Calculated properties

La1 N3 V1 (space group P1, #1)
functional: DFT (r2SCAN)
volume: 14.4 Å3/atom

Fr1 P5 (space group Pmc21, #26)
functional: r2SCAN+rVV10
minimum P–P interatomic distance: 2.14 Å
NN Fr–P separation: 3.51 Å

Fe2 Nb1 V1 (space group P4/mmm, #123)
functional: DFT (r2SCAN)
J_s: 0.51 T
spin polarization ratio at the Fermi level: 11 %

Mg1 Sr5 Zn4 (space group P4/mmm, #123)
functional: DFT (r2SCAN)
wavelength of the reflectance dip: 650 nm
reflectance at the dip: 58 %